Computed values

[DD-r2SCAN] monoclinic HfO2 (space group P21/c), Lu on Hf's site next to a vacancy of O, in its lowest form at each charge (remark: the supercell may bias an open shell's anisotropy; not checked against measurements): biaxial strain coefficient of the formation energy, (001) plane, tensile strain positive, charge state q = 0 = -34 meV/%, strain derivative of the defect formation energy under uniaxial tension along [100], charge state 0 = -26 meV/%